Compound & Symmetry & Functional & Volume [Å^3/atom] \\
\hline
Ga3As2Bi & I-4m2 & DFT (PBEsol) & 25.9 \\